Formula  System  Theory  Remark  Al 2p3/2 BE (vs. E_vac of the adsorbate-free surface, one-point calibration to experiment) [eV]
bare alpha-Al2O3 (0001)  surface Al atom (bonded to 3 O, and to Br of the adsorbate; 0.5 Å above the adsorbate-free surface's top heavy atom) beside reacted SiBr4 (split into Br3Si (on Al and O) and Br (on Al)), coverage 0.73 per nm²  HSE06 ΔSCF on r2SCAN+rVV10 geometries  its lab check passed, but had no case like this; its calibration, in a metal, may not carry over; other products may be lower  77.80